Simulation summary

We ran r²SCAN+rVV10 on Hg3CrO6 in P-1 and found that its formation enthalpy is -1.03 eV/atom.